When PuHCl (space group R3̄m) is calculated with r²SCAN+rVV10, the calculated direct gap E_g^dir is 0.41 eV and the calculated band gap including spin-orbit coupling is 0.31 eV.
When TlH₂AsO₄ (space group Fdd2) is calculated with HSE06, the calculated direct gap E_g^dir is 5.51 eV, the calculated band gap including spin-orbit coupling is 5.25 eV and the calculated lowest direct bandgap including spin-orbit interaction is 5.33 eV.
When RbInPaCl₆ (space group P3̄1c) is calculated with r²SCAN+rVV10, the calculated direct gap E_g^dir is 1.27 eV and the calculated band gap including spin-orbit coupling is 1.01 eV.
When CdNpO₄ (space group Cmmm) is calculated with HSE06, the calculated direct gap E_g^dir is 3.31 eV.
We ran r2SCAN on SrLaON (space group P4/mmm) and found that its calculated direct gap E_g^dir is 0.71 eV.
When RbCaFe₂Br₈ (space group P1̄) is calculated with r²SCAN+U+rVV10, the calculated direct gap E_g^dir is 0.86 eV.
We ran HSE06 on LiUCl₅ (space group C2/c) and found that its calculated direct gap E_g^dir is 3.23 eV.
When Ac₂H₄Se (space group R3̄m) is calculated with HSE06, the calculated direct gap E_g^dir is 3.55 eV, the calculated band gap including spin-orbit coupling is 3.55 eV and the calculated lowest direct bandgap including spin-orbit interaction is 3.55 eV.